First-principles data

amorphous oxide with a metal composition of In:Ga:Zn = 4:1:1, In atom (with a share of the trapped electrons; neighbours O at 2.10, 2.12, 2.21 and 2.25 Å; H at 2.35 Å; nearest metal In at 2.99 Å; 1.93 Å from the defect) at an O vacancy with one H 2.5 Å away (charge -1; as H on metal; the missing O was bonded to 4 In; the metals nearest to the vacant site are In at 1.9 Å, In at 2.0 Å, In at 2.0 Å, In at 2.4 Å and In at 3.7 Å) / LAK ΔSCF on r2SCAN geometries (remark: not checked against measurements; a learned potential made the glass; the structure isn't a minimum in HSE06; it may ionize in a larger cell; metals trap two of the electrons, and in HSE06 such forms are almost never as stable as charge +1; includes a lasting rearrangement of the glass; without the cell's charged background, about 0.2 eV higher per unit of positive charge) / core-level In 3d binding-energy shift (relative to its element's mean in the defect-free film): -0.08 eV
reduced-density amorphous InGaZnO₄ (ρ = 4.75 g cm⁻³), In atom (with a share of the trapped electrons; neighbours O at 2.11, 2.15, 2.15 and 2.17 Å; nearest metal Ga at 3.03 Å; 2.01 Å from the defect) at an O vacancy (charge 0; the missing O was bonded to 2 In and 1 Ga; nearest metals Ga at 1.4 Å, In at 2.0 Å, In at 2.0 Å, Ga at 3.1 Å and Zn at 3.1 Å) / LAK ΔSCF on r2SCAN geometries (remark: not checked against measurements; a learned potential made the glass) / core-level In 3d binding-energy shift (relative to its element's mean in the defect-free film): -0.58 eV
amorphous indium gallium oxide with an atomic In:Ga ratio of 1:1, In atom (with a share of the trapped electrons; neighbours O at 2.08, 2.16, 2.18 and 2.40 Å; nearest metal Ga at 2.95 Å; 1.98 Å from the defect) at an O vacancy (charge 0; the missing O was bonded to 2 In and 1 Ga; nearest metals Ga at 1.6 Å, In at 2.0 Å, In at 2.3 Å, In at 3.6 Å and In at 3.7 Å) / HSE06 ΔSCF on r2SCAN geometries (remark: not checked against measurements; a learned potential made the glass) / core-level In 3d binding-energy shift (relative to its element's mean in the defect-free film): 0.16 eV
amorphous In-Ga oxide (In:Ga = 3:1), In atom (with a share of the trapped electrons; neighbours O at 2.10, 2.15 and 2.21 Å; nearest metal In at 3.07 Å; 2.59 Å from the defect) at interstitial H (charge -1; as a hydroxyl; nearest metals In at 2.6 Å, In at 2.6 Å, In at 2.9 Å, In at 3.2 Å and In at 3.5 Å) / r2SCAN ΔSCF (remark: not checked against measurements; a learned potential made the glass; metals trap two of the electrons, and in HSE06 such forms are almost never as stable as charge +1; without the cell's charged background, about 0.2 eV higher per unit of positive charge) / core-level In 3d binding-energy shift (relative to its element's mean in the defect-free film): 0.11 eV
amorphous indium zinc oxide with an atomic In:Zn ratio of 1:1, In atom (neighbours O at 2.15, 2.19, 2.20, 2.24 and 2.28 Å; H at 1.91 Å; nearest metal Zn at 3.14 Å; 1.91 Å from the defect) at an O vacancy holding two H (charge +2; as one H on metal and a hydroxyl; the missing O was bonded to 3 In; nearest metals In at 1.9 Å, In at 2.3 Å, In at 2.7 Å, Zn at 3.3 Å and Zn at 3.4 Å) / HSE06 ΔSCF on r2SCAN geometries (remark: not checked against measurements; a learned potential made the glass; includes a lasting rearrangement of the glass; without the cell's charged background, about 0.2 eV higher per unit of positive charge) / core-level In 3d binding-energy shift (relative to its element's mean in the defect-free film): 0.15 eV
amorphous In-Ga oxide (In:Ga = 1:5), In atom (neighbours O at 2.07, 2.10, 2.16, 2.17, 2.19 and 2.33 Å; nearest metal Ga at 3.11 Å), defect-free, quenched sample 4 / LAK ΔSCF on r2SCAN geometries (remark: not checked against measurements; a learned potential made the glass) / core-level In 3d binding-energy shift (relative to its element's mean in the defect-free film): -0.29 eV
amorphous In-Ga-Zn oxide (In:Ga:Zn = 3:1:1), In atom (neighbours O at 2.11, 2.15, 2.18, 2.21 and 2.36 Å; H at 1.84 Å; nearest metal Ga at 3.14 Å; 1.84 Å from the defect) at an O vacancy with one H 3.6 Å away (charge -1; as H on metal; the missing O was bonded to 3 In; the metals nearest to the vacant site are Ga at 1.7 Å, In at 1.7 Å, In at 2.3 Å, In at 3.1 Å and In at 3.1 Å) / HSE06 ΔSCF on r2SCAN geometries (remark: not checked against measurements; a learned potential made the glass; it may ionize in a larger cell; metals trap two of the electrons, and in HSE06 such forms are almost never as stable as charge +1; without the cell's charged background, about 0.2 eV higher per unit of positive charge) / core-level In 3d binding-energy shift (relative to its element's mean in the defect-free film): -0.08 eV
amorphous oxide with a metal composition of In:Ga:Zn = 5:1:6, In atom (with a share of the trapped electrons; neighbours O at 2.11, 2.14, 2.20 and 2.38 Å; nearest metal Ga at 2.75 Å; 5.27 Å from the defect) at interstitial H (charge -1; as a hydroxyl; nearest metals Zn at 2.4 Å, Zn at 2.4 Å, Zn at 2.4 Å, Ga at 2.6 Å and In at 2.7 Å) / r2SCAN ΔSCF (remark: not checked against measurements; a learned potential made the glass; it may ionize in a larger cell; metals trap two of the electrons, and in HSE06 such forms are almost never as stable as charge +1; includes a lasting rearrangement of the glass; without the cell's charged background, about 0.2 eV higher per unit of positive charge) / core-level In 3d binding-energy shift (relative to its element's mean in the defect-free film): -0.52 eV
amorphous In-Ga-Zn oxide (In:Ga:Zn = 2:3:1), In atom (with a share of the trapped electrons; neighbours O at 2.12, 2.18, 2.21 and 2.23 Å; nearest metal Ga at 2.61 Å; 1.56 Å from the defect) at an O vacancy with one H 4.2 Å away (charge -1; as H on metal; the missing O was bonded to 2 In and 2 Ga; the metals nearest to the vacant site are In at 1.6 Å, Zn at 1.8 Å, Ga at 1.9 Å, Ga at 3.1 Å and Ga at 3.6 Å) / HSE06 ΔSCF on r2SCAN geometries (remark: not checked against measurements; a learned potential made the glass; it may ionize in a larger cell; metals trap two of the electrons, and in HSE06 such forms are almost never as stable as charge +1; without the cell's charged background, about 0.2 eV higher per unit of positive charge) / core-level In 3d binding-energy shift (relative to its element's mean in the defect-free film): -0.65 eV
amorphous indium zinc oxide with an atomic In:Zn ratio of 2:1, In atom (with a share of the trapped electrons; neighbours O at 2.08, 2.22, 2.36 and 2.56 Å; nearest metal Zn at 3.11 Å; 2.16 Å from the defect) at interstitial H (charge -1; as a hydroxyl; nearest metals In at 2.2 Å, In at 2.5 Å, Zn at 2.5 Å, In at 2.9 Å and Zn at 3.2 Å) / r2SCAN ΔSCF (remark: not checked against measurements; a learned potential made the glass; it may ionize in a larger cell; metals trap two of the electrons, and in HSE06 such forms are almost never as stable as charge +1; without the cell's charged background, about 0.2 eV higher per unit of positive charge) / core-level In 3d binding-energy shift (relative to its element's mean in the defect-free film): -0.68 eV
amorphous oxide with a metal composition of In:Ga:Zn = 10:1:1, In atom (with a share of the trapped electrons; neighbours O at 2.11, 2.15, 2.15 and 2.17 Å; nearest metal In at 2.99 Å; 1.99 Å from the defect) at an O vacancy holding one H (charge -1; as H on metal; the missing O was bonded to 4 In; nearest metals In at 2.0 Å, In at 2.0 Å, In at 2.5 Å, In at 2.5 Å and Zn at 3.4 Å) / LAK ΔSCF on r2SCAN geometries (remark: not checked against measurements; a learned potential made the glass; it may ionize in a larger cell; metals trap two of the electrons, and in HSE06 such forms are almost never as stable as charge +1; without the cell's charged background, about 0.2 eV higher per unit of positive charge) / core-level In 3d binding-energy shift (relative to its element's mean in the defect-free film): -0.66 eV
amorphous In-Ga-Zn oxide (In:Ga:Zn = 1:1:4), In atom (with a share of the trapped electrons; neighbours O at 2.04, 2.10 and 2.16 Å; nearest metal In at 2.77 Å; 2.69 Å from the defect) at interstitial H (charge -1; as a hydroxyl; nearest metals Zn at 2.5 Å, Zn at 2.5 Å, In at 2.7 Å, Zn at 2.7 Å and Zn at 2.8 Å) / r2SCAN ΔSCF (remark: not checked against measurements; a learned potential made the glass; metals trap two of the electrons, and in HSE06 such forms are almost never as stable as charge +1; includes a lasting rearrangement of the glass; without the cell's charged background, about 0.2 eV higher per unit of positive charge) / core-level In 3d binding-energy shift (relative to its element's mean in the defect-free film): -0.22 eV